rev-vdW-DF2 gives the reaction Ru(chd)(CO)3* → Ru(chd)(CO)2* + CO* on Ru(0001) precovered with 3.8 CO per nm² (1.59 nm² cell, chd: 1,3-cyclohexadiene) a Ru-C separation at the saddle point for the dissociating bond of 2.57 Å, an abs(ν_imag) at the TS, rigid slab of 102 cm⁻¹, a net atomic Bader charges summed over the adsorbate in the transition state of -1.07 e and a ΔE_ZPE‡ for the forward reaction of -0.04 eV.